Computed values

r²SCAN+rVV10 run on Na5NiSO2 in P4/mmm, neutral N interstitial, 36-atom cell finished: cell spin magnetic moment = 6.603 μB, largest single-site spin moment (m_max) = 1.335 μB
AM05 run on ordered Mg0.5Hg0.5Se in P3m1, point defect Sb_Se (next to 1 Hg and 3 Mg), 5.56% Sb doping (remark: doubtful: the moment doesn't fit the electron count, so bands are partly filled on this k-mesh) finished: cell spin magnetic moment = 0.756 μB, largest single-site spin moment (m_max) = 0.333 μB
PBE run on tetragonal PbTiO3, neutral point defect Ti_Pb, supercell of 30 atoms (remark: doubtful: the moment doesn't fit the electron count, so bands are partly filled on this k-mesh) finished: cell spin magnetic moment = 1.291 μB, largest single-site spin moment (m_max) = 1.030 μB
LDA run on HfSTe, vanadium substituting for hafnium in a sheet, with 8.33% vanadium and +2% equibiaxial strain in the sheet plane (remark: doubtful: the moment doesn't fit the electron count, so bands are partly filled on this k-mesh) finished: cell spin magnetic moment = 2 μB, largest single-site spin moment (m_max) = 2.072 μB
PBEsol run on BaZnAsF in P4/nmm, neutral point defect V_Zn, supercell of 32 atoms (remark: doubtful: the moment doesn't fit the electron count, so bands are partly filled on this k-mesh) finished: cell spin magnetic moment = 0.667 μB, largest single-site spin moment (m_max) = 0.068 μB
vdW-DF-C09 run on HfNbTi2O8 in Cmm2, neutral point defect V_O (site 1 of 4), supercell of 24 atoms finished: cell spin magnetic moment = 1.734 μB, largest single-site spin moment (m_max) = 0.472 μB
r2SCAN run on Na2H6SeSO10 in P1, point defect Hg_Na (site 1 of 2), 1 of 4 replaced finished: cell spin magnetic moment = 1 μB, largest single-site spin moment (m_max) = 0.265 μB
r2SCAN run on Mg3MnO4 in C2/m, point defect Ni_Mn, 1 of 6 replaced finished: cell spin magnetic moment = 3 μB, largest single-site spin moment (m_max) = 4.160 μB
PBE run on ordered Cd0.6Zn0.4S0.6Se0.4 in Cm, point defect Bi_S (next to 1 Cd and 3 Zn), 1 of 9 replaced (remark: doubtful: the moment doesn't fit the electron count, so bands are partly filled on this k-mesh) finished: cell spin magnetic moment = 0.890 μB, largest single-site spin moment (m_max) = 0.392 μB
PBE+U run on BaSr2Ti3O9 in P-3m1, point defect Cl_O (site 2 of 2), 1 of 18 replaced (remark: doubtful) finished: cell spin magnetic moment = 0.312 μB, largest single-site spin moment (m_max) = 0.103 μB
LDA run on GaAl3N4 in P-43m, neutral Ga vacancy, 32-atom cell finished: cell spin magnetic moment = 3 μB, largest single-site spin moment (m_max) = 0.666 μB
PBEsol run on ordered ZnSn0.5Ge0.5N2 in Pc, point defect C_N (site 3 of 4), 12.5% C doping (remark: doubtful: the moment doesn't fit the electron count, so bands are partly filled on this k-mesh) finished: cell spin magnetic moment = 0.754 μB, largest single-site spin moment (m_max) = 0.123 μB